## a Ga dangling bond (backed by three N) with added NH2 near the interface of Al2O3 on Al0.25Ga0.75N(0001), 0.8 Å into the Al0.25Ga0.75N from interface 1, the Ga face, (0001), of Al0.25Ga0.75N against Al2O3
HISS results
remark: one site in one model; shallow levels aren't counted; a lower structure may be missing; the passivant also bonds to other atoms; its depth differs with its charge
stable charge state at the VBM of Al0.25Ga0.75N: 2 e
thermodynamically stable charge state at E_F = E_CBM in Al0.25Ga0.75N: 0.00 e

## O vacancy in the near-interface region of SiO2 on polar-face Al0.25Ga0.75N, 1.8 Å into a-SiO2 from interface 2, N-face Al0.25Ga0.75N(000-1)/a-SiO2, site bonded to 1 Ga and 1 Si
TASK results
remark: one site in one model; shallow levels aren't counted; the defect moves or rebonds away from this site
stable charge state at the VBM of Al0.25Ga0.75N: 2 e
thermodynamically stable charge state at E_F = E_CBM in Al0.25Ga0.75N: 0.00 e